Computed values

crystal  system  theory  remark  result
amorphous SiO2 with 4.1 OH per nm²  reaction O-H* + BuCN → O-(BuCN·H)* (BuCN = pentanenitrile), 1.45 nm² cell  ωB97M-V//r2SCAN+rVV10  not checked against measurements; one patch of a glass that a learned potential made; the slab has a lower form  adsorbed-product state energy with respect to the isolated reactants -0.38 eV
Ta adatom formation via Ta(CH₃C(CH₂)(CH₃)N)* → Ta* + CH₃C(CH₂)(CH₃)N* on the Si-terminated (101̄2) face of TaSi₂  -  RPBE//rev-vdW-DF2  this method puts whole depositions too far uphill  reaction energy with each species adsorbed separately 0.64 eV
loss of one O atom from adsorbed CO₂ to the Ru(101̄1) surface, leaving CO* and O*  -  r2SCAN+rVV10//rev-vdW-DF2  not checked against measurements  reaction energy with each species adsorbed separately -1.24 eV
clean (110) surface of tungsten  reaction SiMe2(nBu)(NMe2) → SiMe2(nBu)* + NMe2* (SiMe2(nBu)(NMe2) = butyl(dimethylamino)dimethylsilane), 1.13 nm² cell  optB88-vdW//r2SCAN+rVV10  not checked against measurements  adsorbed-product state energy with respect to the isolated reactants -1.61 eV
the reaction HCOOH* → HCOO* + H* on Rh(111) precovered with 4.0 CH3C per nm²  1.01 nm² cell  optB88-vdW//rev-vdW-DF2  not checked against measurements  reaction energy with each species adsorbed separately -0.64 eV
dissociation of adsorbed SiCl₂CH₃ into adsorbed CH₃ and SiCl₂ on the Si-terminated (112) surface of tetragonal WSi₂  -  rev-vdW-DF2  not checked against measurements  reaction energy with each species adsorbed separately -0.22 eV
amorphous Ta2O5 with 4.7 OH per nm²  reaction O-H* + Ru(EtCp)(dmpd) → O-Ru(dmpd)* + EtCpH (Ru(EtCp)(dmpd) = (2,4-dimethylpentadienyl)(ethylcyclopentadienyl)ruthenium), 1.27 nm² cell  HSE06-D3(BJ)//r2SCAN+rVV10  not checked against measurements; one patch of a glass that a learned potential made; the slab has a lower form  adsorbed-product state energy with respect to the isolated reactants -0.73 eV; reaction energy from the separated reactants to the separated products 1.20 eV; desorption energy E_des of the gas-phase product 1.93 eV
Co(0001) + 1.2 I nm⁻² (terrace)  etch step *Co + *I → CoI(g) (the Co is an adatom, and takes I from the terrace), 0.84 nm² cell  rev-vdW-DF2//r2SCAN+rVV10  not checked against measurements; the open-shell product is less sure  reaction energy with the separated products as the final state 4.22 eV; desorption energy of the product molecule 4.06 eV
clean (110) surface of molybdenum  reaction C2H5S* → C2H5* + S* at a full inhibitor layer of diethyl sulfide (bound by Et2S → C2H5S* + C2H5*; 2.6 per nm²), 1.54 nm² cell  optB88-vdW//r2SCAN+rVV10  r2SCAN+rVV10 missed its lab check on layers' densities and losses; other bonds change too; the products may lie far above their lowest places; the reference surface relaxed to a lower form  E_rxn, adsorbed final state -0.58 eV
reaction Ir(CH3C(O)CHC(CH2)O)(CO)2* → Ir(CO)2* + CH3C(O)CHC(CH2)O* on Si-terminated IrSi(011) (axes b < a < c)  -  optB88-vdW//rev-vdW-DF2  this method puts whole depositions too far uphill; a bond is so stretched that an adsorbate may be little more than its pieces  reaction energy with each species adsorbed separately -1.13 eV
disordered RuO2 layer on Ru(0001), with 3.8 OH per nm² (a model of ruthenium's native oxide)  reaction O-H* + Ru(EtCp)2 → O-Ru(EtCp)* + EtCpH (Ru(EtCp)2 = bis(ethylcyclopentadienyl)ruthenium) at a full inhibitor layer of (dimethylamino)trimethylsilane (bound by SiMe3(NMe2) + H* → SiC3H9* + C2H7N; 2.5 per nm²), less one molecule per cell,, 1.57 nm² cell  optB88-vdW//r2SCAN+rVV10  not checked against measurements; its electronic state is in doubt; one patch of a glass that a learned potential made; the separated products may be too high  reaction energy from the separated reactants to the separated products 0.38 eV
amorphous Si₂N₂O surface model with NH₂, OH and NH groups at respective areal densities of 1.7, 3.4 and 3.4 nm⁻²  reaction N-H* + Ru(EtCp)2 → N-Ru(EtCp)* + EtCpH (Ru(EtCp)2 = bis(ethylcyclopentadienyl)ruthenium), 1.18 nm² cell  HSE06-D3(BJ)//r2SCAN+rVV10  not checked against measurements; its edge-sharing tetrahedra may be unusually reactive; one patch of a glass that a learned potential made; the slab has a lower form  adsorbed-product state energy with respect to the isolated reactants 0.76 eV; reaction energy from the separated reactants to the separated products 2.52 eV; E(separated products) − E(separated reactants), with the surface annealed 2.08 eV; desorption energy E_des of the gas-phase product 1.76 eV
hydrogen-covered silicon (001)-2×1 surface with a single subsurface germanium atom immediately under the reacting site  reaction H* + H* → H2(g) (recombinative desorption) at neighbouring atoms of two dimers in one row (Si-H and Si-H), 2.36 nm² cell  r2SCAN+rVV10  not checked against measurements  energy change of reaction, final state = separated products 2.32 eV; reaction energy, final state = products on the surface before desorption 2.28 eV; desorption energy E_des (gaseous product) 0.04 eV
wurtzite CoO(0001) with 5.7 bridging OH per nm² (a model of native cobalt oxide)  reaction MoCl5 → MoCl4* + Cl* at a full inhibitor layer of acetylacetone (enol) (bound by Hacac + OH* → C5H7O2* + H2O; 2.8 per nm²), 1.40 nm² cell  rev-vdW-DF2//r2SCAN+rVV10  not checked against measurements; its electronic state is in doubt; other bonds change too; this method nearly closes the oxide's gap  adsorbed-product state energy with respect to the isolated reactants -2.53 eV
amorphous Al₂O₃ with 7.2 OH/nm²  reaction O-H* + Hf(NMe2)4 → O-Hf(NMe2)3* + HNMe2 (Hf(NMe2)4 = tetrakis(dimethylamido)hafnium) at a full inhibitor layer of ethanol (bound by EtOH + OH* → C2H5O* + H2O; 5.4 per nm²), 1.11 nm² cell  ωB97M-V//r2SCAN+rVV10  not checked against measurements; a surface atom is drawn up, over an unknown barrier; one patch of a glass that a learned potential made; the slab has a lower form  adsorbed-product state energy with respect to the isolated reactants -0.65 eV; reaction energy from the separated reactants to the separated products -0.12 eV
CH₃N(C)CH₂CH₂N(CH)CH₃* → CH₃N(C)CH₂CH₂N(C)CH₃* + H* on Al/Co-terminated CoAl(110)  -  optB88-vdW//rev-vdW-DF2  not checked against measurements  reaction energy with each species adsorbed separately -0.82 eV